trigonal IrCo₄Ni₃ [No. 156]
functional: PBEsol
C13: 137.2 GPa
C33: 439.4 GPa
C44: 98.43 GPa
largest atomic spin magnetic moment: 1.713 μ_B
polycrystalline Poisson's ratio ν (Hill average): 0.296
longitudinal sound speed in the polycrystalline material: 5.973 km/s

rhombohedral Y₂Co₃Rh [No. 166]
functional: PBEsol
remark: not the ground state
C13: 79.72 GPa
C33: 137.7 GPa
C44: 51.78 GPa
highest phonon frequency at q = 0 for the cell used in the calculation: 261.2 cm^-1
largest atomic spin magnetic moment: 0.937 μ_B
polycrystalline Poisson's ratio ν (Hill average): 0.325

MnFe6Ni7 [P4/mmm]
functional: PBEsol
C13: 161.5 GPa
C33: 351.1 GPa
C44: 150.4 GPa
largest atomic spin magnetic moment: 2.514 μ_B
polycrystalline Poisson's ratio ν (Hill average): 0.280

B3N2As [R32]
functional: GFN1-xTB (tight binding)
remark: doubtful: it relaxed to a cell whose proportions differ from the given one's by over 8%
C13: 16.78 GPa
C33: 47.45 GPa
C44: 3.85 GPa
polycrystalline Poisson's ratio ν (Hill average): 0.270

tetragonal Mn₃Co₇ [No. 123]
functional: PBEsol
remark: not the ground state; doubtful
C13: 203.5 GPa
C33: 394.8 GPa
C44: 207.3 GPa
largest atomic spin magnetic moment: 1.638 μ_B
polycrystalline Poisson's ratio ν (Hill average): 0.261
longitudinal sound speed in the polycrystalline material: 6.986 km/s

SnZnS2 [P63mc]
functional: rVV10
C13: 20.34 GPa
C33: 63.92 GPa
C44: 10.12 GPa
polycrystalline Poisson's ratio ν (Hill average): 0.324

tetragonal VFeGa [No. 107]
functional: PBEsol
C13: 174.3 GPa
C33: 232.4 GPa
C44: 115.3 GPa
polycrystalline Poisson's ratio ν (Hill average): 0.304
longitudinal sound speed in the polycrystalline material: 6.327 km/s
shear sound speed (polycrystalline): 3.355 km/s

tetragonal Sr₂CoPtO₆ [No. 87]
functional: PBEsol
C13: 118.2 GPa
C33: 138.0 GPa
C44: 35.41 GPa
largest atomic spin magnetic moment: 1.750 μ_B
polycrystalline Poisson's ratio ν (Hill average): 0.343
longitudinal sound speed in the polycrystalline material: 5.357 km/s

SiBiTe3 [P-31m]
functional: rVV10
C13: 13.74 GPa
C33: 29.23 GPa
C44: 9.57 GPa
polycrystalline Poisson's ratio ν (Hill average): 0.290

HgAlSCl [P3m1]
functional: PBEsol
remark: doubtful: it relaxed to a cell whose proportions differ from the given one's by over 8%
C13: 2.96 GPa
C33: 14.89 GPa
C44: 2.62 GPa
polycrystalline Poisson's ratio ν (Hill average): 0.269

Zr2VFe3 [P63/mmc]
functional: PBEsol
C13: 123.2 GPa
C33: 195.0 GPa
C44: 36.83 GPa
largest atomic spin magnetic moment: 1.087 μ_B
polycrystalline Poisson's ratio ν (Hill average): 0.357
longitudinal sound speed in the polycrystalline material: 5.492 km/s

CaMg5P4 [P-3m1]
functional: PBEsol
C13: 31.60 GPa
C33: 100.9 GPa
C44: 38.74 GPa
polycrystalline Poisson's ratio ν (Hill average): 0.259
longitudinal sound speed in the polycrystalline material: 6.815 km/s
shear sound speed (polycrystalline): 3.889 km/s

LiRhSe2 [P-3m1]
functional: PBEsol
C13: 38.57 GPa
C33: 64.82 GPa
C44: 32.88 GPa
polycrystalline Poisson's ratio ν (Hill average): 0.261
longitudinal sound speed in the polycrystalline material: 4.184 km/s
shear sound speed (polycrystalline): 2.380 km/s

tetragonal TiPd₃Zn₂ [No. 123]
functional: PBEsol
C13: 154.0 GPa
C33: 208.5 GPa
C44: 94.12 GPa
largest atomic spin magnetic moment: 0.219 μ_B
polycrystalline Poisson's ratio ν (Hill average): 0.340
longitudinal sound speed in the polycrystalline material: 5.059 km/s

tetragonal Y₃Co₂Ni [No. 123]
functional: PBEsol
C13: 67.41 GPa
C33: 164.5 GPa
C44: 36.78 GPa
largest atomic spin magnetic moment: 0.640 μ_B
polycrystalline Poisson's ratio ν (Hill average): 0.303
longitudinal sound speed in the polycrystalline material: 4.689 km/s

SrTe3 [P-421m]
functional: PBEsol
C13: 21.22 GPa
C33: 69.47 GPa
C44: 22.87 GPa
polycrystalline Poisson's ratio ν (Hill average): 0.253
longitudinal sound speed in the polycrystalline material: 3.219 km/s
shear sound speed (polycrystalline): 1.851 km/s

hexagonal MgCdZnSe₃ [No. 186]
functional: PBEsol
C13: 36.65 GPa
C33: 92.46 GPa
C44: 14.46 GPa
polycrystalline Poisson's ratio ν (Hill average): 0.353
longitudinal sound speed in the polycrystalline material: 4.002 km/s
shear sound speed (polycrystalline): 1.909 km/s

trigonal Be₂HgZnTe₄ [No. 156]
functional: PBEsol
C13: 29.42 GPa
C33: 117.4 GPa
C44: 19.63 GPa
polycrystalline Poisson's ratio ν (Hill average): 0.293
longitudinal sound speed in the polycrystalline material: 3.651 km/s
shear sound speed (polycrystalline): 1.975 km/s

tetragonal ScCo₄Sb₂ [No. 136]
functional: PBEsol
C13: 119.8 GPa
C33: 222.2 GPa
C44: 72.65 GPa
largest atomic spin magnetic moment: 0.786 μ_B
polycrystalline Poisson's ratio ν (Hill average): 0.343
longitudinal sound speed in the polycrystalline material: 5.008 km/s

Sc2In3N5 [R3m]
functional: PBEsol
C13: 88.74 GPa
C33: 230.2 GPa
C44: 37.23 GPa
polycrystalline Poisson's ratio ν (Hill average): 0.349
longitudinal sound speed in the polycrystalline material: 6.026 km/s
shear sound speed (polycrystalline): 2.903 km/s

Fe5PtPd2Ni2 [P4mm]
functional: PBEsol
C13: 165.1 GPa
C33: 299.2 GPa
C44: 127.0 GPa
largest atomic spin magnetic moment: 2.908 μ_B
polycrystalline Poisson's ratio ν (Hill average): 0.298

tetragonal PdAgZn₂ [No. 123]
functional: PBEsol
C13: 127.8 GPa
C33: 134.4 GPa
C44: 68.59 GPa
polycrystalline Poisson's ratio ν (Hill average): 0.388
longitudinal sound speed in the polycrystalline material: 4.215 km/s
shear sound speed (polycrystalline): 1.803 km/s

trigonal Mg₂Al₂S₃Te₂ [No. 164]
functional: rVV10
C13: 14.22 GPa
C33: 57.92 GPa
C44: 12.78 GPa
polycrystalline Poisson's ratio ν (Hill average): 0.271

hexagonal FeCoSi [No. 189]
functional: PBEsol
C13: 185.6 GPa
C33: 261.9 GPa
C44: 126.0 GPa
largest atomic spin magnetic moment: 2.220 μ_B
polycrystalline Poisson's ratio ν (Hill average): 0.322
longitudinal sound speed in the polycrystalline material: 6.750 km/s

tetragonal Ti₂Pd₂GaBi [No. 122]
functional: PBEsol
C13: 102.7 GPa
C33: 169.0 GPa
C44: 56.23 GPa
polycrystalline Poisson's ratio ν (Hill average): 0.339
longitudinal sound speed in the polycrystalline material: 4.639 km/s
shear sound speed (polycrystalline): 2.291 km/s

hexagonal Cr₅Ge₃C [No. 193]
functional: PBEsol
C13: 125.2 GPa
C33: 314.9 GPa
C44: 111.3 GPa
largest atomic spin magnetic moment: 0.699 μ_B
polycrystalline Poisson's ratio ν (Hill average): 0.271

tetragonal Fe₅Co₄ [No. 139]
functional: r2SCAN
C13: 146.5 GPa
C33: 288.5 GPa
C44: 143.1 GPa
largest atomic spin magnetic moment: 3.019 μ_B
polycrystalline Poisson's ratio ν (Hill average): 0.266
longitudinal sound speed in the polycrystalline material: 6.387 km/s

HfZrCoSi2 [I-4m2]
functional: r2SCAN
C13: 99.36 GPa
C33: 256.6 GPa
C44: 32.84 GPa
largest atomic spin magnetic moment: 1.463 μ_B
polycrystalline Poisson's ratio ν (Hill average): 0.356
longitudinal sound speed in the polycrystalline material: 5.134 km/s

rhombohedral Zn₇S₂Te₅ [No. 160]
functional: PBEsol
C13: 32.71 GPa
C33: 104.7 GPa
C44: 22.28 GPa
polycrystalline Poisson's ratio ν (Hill average): 0.300

tetragonal Fe₅Pt₃Pd₂ [No. 123]
functional: PBEsol
C13: 162.0 GPa
C33: 323.6 GPa
C44: 126.1 GPa
largest atomic spin magnetic moment: 2.919 μ_B
polycrystalline Poisson's ratio ν (Hill average): 0.294
longitudinal sound speed in the polycrystalline material: 5.165 km/s

Fe4Pt5Ni [P4/mmm]
functional: PBEsol
C13: 176.6 GPa
C33: 336.2 GPa
C44: 129.2 GPa
largest atomic spin magnetic moment: 2.901 μ_B
polycrystalline Poisson's ratio ν (Hill average): 0.301
longitudinal sound speed in the polycrystalline material: 4.906 km/s

rhombohedral KAlC₂O₆ [No. 148]
functional: PBEsol
C13: 37.75 GPa
C33: 59.57 GPa
C44: 20.73 GPa
polycrystalline Poisson's ratio ν (Hill average): 0.258